First-principles data

phosphorus pentafluoride (PF5) in P63/mmc, hexagonal (pressurized to 0.5 GPa) was studied in r2SCAN+D3(BJ), where its lowest optical-branch frequency at the BZ center (negative for an imaginary mode) equals 45.41 1/cm. Within r²SCAN, MoRuTi in P4/nmm, tetragonal is found to have a cell volume per atom of 14.9 Å³ per atom. Within r²SCAN, GaLa4PS2 in P2/m, monoclinic (constrained to the Y4GaPS2 lattice) is found to have a N(E) within ~0.2 eV of EF of 0.341 states/eV per atom. Within PET-MAD-S 1.6 (machine-learned potential), BaPdCdGa in R3m is found to have a bulk modulus B0 of 48 GPa. CaIrNiSi2 in I-4m2, tetragonal was studied in LDA, where its computed E_gap equals 0.00 eV. BeZnS2 in Pmn21 was studied in r2SCAN-L, where its cell volume per atom equals 16.8 Å³ per atom. NbRh3In2 in P4/mmm was studied in LAK (remark: doubtful: it includes the strain energy of another functional's geometry), where its ΔHf equals -0.43 eV/atom. ordered Sn0.375Si0.125Ge0.5 in Amm2, orthorhombic ((100) in-plane biaxial strain of +0.5%) was studied in MACE-MPA-0 (machine-learned potential) (remark: without LO-TO splitting), where its ω_max(Γ) equals 297 1/cm. ordered AlAs0.8Sb0.2 in Imm2, orthorhombic was studied in r2SCAN+D3(BJ)-ATM, where its cell volume per atom equals 23.8 Å³ per atom. SnSi2P3 in P1 was studied in r2SCAN+D3(BJ), where its cell volume per atom equals 22.3 Å³ per atom. F6HgLiRb in P312, trigonal was studied in LDA, where its lowest optical-branch frequency at the BZ center (negative for an imaginary mode) equals 61.36 1/cm. Within OFR2, titanium nitride (TiN) in P-6m2, hexagonal (constrained to the MoN lattice) is found to have a total magnetic moment per atom of 0.40 μ_B/atom.